Calculated properties

compound, case, theory, remark, result
dissociative ionization of gaseous Co(SiH3)(CO)4 by electron impact to give Co(CO)4 + SiH3⁺ + 2 e⁻, -, ωB97M-V//ωB97X-D3(BJ), not checked against measurements; the double hybrid and the other functionals disagree, thermochemical reaction threshold ΔE(0 K) 10.28 eV
Pca2_1 HfO2 (101) slab in vacuum (6 cation layers), "polar axis c, with 1 × (OH⁻ added on the positive face and H⁺ added on the negative face) per 36 Å² cell", LDA on r2SCAN+rVV10 geometries, not checked against measurements, "surface energy (mean of both faces, relative to the crystal and free H2O at 0 K) 1.41 J/m²; energy measured from the monoclinic (P21/c) bulk and a reservoir of free H2O at 0 K 584.0 meV per cation; relative energy of the parent bulk polymorph, referenced to bulk monoclinic P21/c 48.6 meV per cation; E(products) − E(reactants) per pair of charges put on the faces when the bare slab takes up H2O -3.542 eV"
aqueous Si-Ge scission with HF as the etching species (Si(GeH3)2(OH)-GeH3 cluster for SiGe), "3 further explicit waters, etchant at 1 mol/L, associative path", ωB97M-V/SMD//B3LYP-D4, "this method missed its lab check; in ωB97M-V/SMD it lies below a neighboring minimum, so is no barrier from that side", Gibbs free energy of the first transition state (Si-F bond formation and 2 H transfers) relative to the separated reactants at 25 °C 57.4 kJ/mol; ΔG‡ of TS3 (step with 2 H transfers) with respect to the separated reactants at 25 °C 58.9 kJ/mol
"ZnEt2 adsorbed on fluorinated bixbyite In2O3(111), with 10.1 F per nm²", "coverage 0.56 per nm², intact", r2SCAN+rVV10, "the gap nearly closes, so it's sensitive to the cell and method; one of several forms of this termination; at best metastable, as a reacted form is lower in r2SCAN+rVV10", "shortest bond from adsorbate Zn to surface O 2.08 Å; shortest bond from adsorbate Zn to surface F 1.98 Å; largest change in d(Zn–C) from the free to the adsorbed molecule 0.210 Å; largest C-C bond length change, adsorbed minus free molecule -0.041 Å"
SrTiO3–SrSnO3 perovskite superlattice with (001) orientation, "1 and 1 cation planes in turn, stress-free, space group P1, pseudocubic axes a ≤ b", DFT (PBEsol), the same calculation in PBEsol on the r2SCAN+rVV10 structure missed its lab check; its symmetry isn't settled, a-axis high-frequency permittivity ε∞ 5.06; electronic dielectric constant ε∞ along b 5.09; optical permittivity ε∞ along c 5.04
fluorinated m-ZrO2(-111) with 18.0 F/nm², "reaction Zr* + 4 F* + 2 CO(g) → Zr vacancy + ZrF4(CO)2(g) at a top Zr atom (originally bonded to already come out onto the surface, 6.4 Å from its site, and has 6 F), in a rebuilt form of the surface, 1.33 nm² cell", RPBE//r2SCAN+rVV10, "not checked against measurements; the surface has many rebuilt forms, and lower ones may exist; the surface is metastable, as it has a lower form", ΔE_rxn per atom removed (overall reaction) 0.76 eV
CH3O on Cu(111), -, rev-vdW-DF2, -, adsorbate net charge from Bader charge analysis -0.56 e; ΔΦ upon adsorption (1 adsorbate per 0.9 nm²) -0.47 eV; highest-frequency harmonic mode of the adsorbate 2989 cm⁻¹
wurtzite-structure AlN, (0001) film at 0% biaxial strain, r2SCAN+rVV10, -, "volume per cation 20.74 Å3; unit-cell c/a ratio 1.602; mean wurtzite u value 0.3817; average in-plane stress (positive = tensile, negative = compressive) -0.1 GPa"
Ni in place of one Co atom 0.9 Å below the Co/Si-terminated CoSi(100) surface, -, rev-vdW-DF2, this method missed its lab check on pure metals; the clean slab may be magnetic, "substitution energy (Ni taken from ferromagnetic solid Ni, Co returned to ferromagnetic solid Co) -0.01 eV"
α-cristobalite SiO2(101) with 4.9 single silanols per nm², "band of the symmetric C-H stretch of CH3 bonded to C (one mode per cell) at the reacting site after the step O-H* + Si(nPr)(OMe)3 → O-Si(nPr)(OMe)2* + MeOH, 1.6 nm² cell", DFT (PBEsol), such values missed their lab check in r2SCAN+rVV10; the product may have lower forms, wave number (harmonic) 2938 cm⁻¹
"a-InGaZnO4 (low density, 5.24 g/cc)", "O atom (bonded to 1 In, 1 Ga and 1 Zn at 1.82 to 2.05 Å) (the higher in coupling of 2 such), defect-free, quenched sample 5", LAK on r2SCAN geometries, such values missed their lab check; a learned potential made the glass, ¹⁷O NMR quadrupolar coupling parameter C_Q 5.02 MHz
aqueous cleavage of the Si-O bond of Si(OH)3-OSi(OH)3 (a cluster model of SiO2) by water (helped by acetic acid), "3 further explicit waters, etchant at 1 mol/L, associative path", ωB97M-V/SMD//B3LYP-D4, this method missed its lab check; the change with temperature is unreliable, "overall free-energy barrier ΔG‡ (80 °C, largest climb from the reactants or any earlier minimum) 98.2 kJ/mol; per-bond log10 TST rate (rate in s⁻¹) for 1 M etchant at T = 80 °C -1.7"
the gas-phase reaction Ti(NEtMe)4 + HF → TiF(NEtMe)3 + HNEtMe, -, ωB97M-V//PBE0-D3(BJ), not checked against measurements, "298 K reaction enthalpy -117.6 kJ/mol; ΔG (298 K, 1 bar) -126 kJ/mol; ΔG (500 K, 1 bar) -133 kJ/mol; ΔG (700 K, 1 bar) -140 kJ/mol"
acid hydrolysis of the Si–O bond in the SiO2 cluster model Si(OH)3-OSiH3 by aqueous H3O⁺, "no further explicit waters, etchant at 1 mol/L, associative path", ωB97M-V/SMD//B3LYP-D4, "this method missed its lab check; with so few waters the separated reactants lie too high, so the etchant seems too reactive", "electronic energy ΔE of the prereaction complex referenced to the free reactants -37.0 kJ/mol; electronic energy ΔE of the first TS (formation of the silicon-oxygen bond) with the isolated reactants as zero 39.7 kJ/mol; electronic energy of the intermediate (IM, adduct) relative to the separated-reactant asymptote 2.0 kJ/mol; electronic energy of the second saddle point (Si-O breaking) relative to the separated-reactant asymptote 29.9 kJ/mol; Eel(product complex) − Eel(separated reactants) 0.6 kJ/mol"
Al(CH3)3 adsorbed on the bare Ru(0001) surface, "coverage 0.99 per nm², intact", rev-vdW-DF2, "at best metastable, as a reacted form is lower in r2SCAN+rVV10", shortest bond from adsorbate Al to surface Ru 2.49 Å
hexagonal La2O3(0001) surface with a hydroxyl density of 10.0 OH/nm², "full inhibitor layer of (dimethylamino)trimethylsilane (bound by SiMe3(NMe2) + H* → SiC3H9* + C2H7N), 1.20 nm² cell, 2.5 molecules per nm²", r2SCAN+rVV10, the slab has a lower form; this layer may not form, vacuum-aligned highest occupied level of the slab -4.91 eV; energy of the slab's lowest empty electronic level with the vacuum level at zero -0.76 eV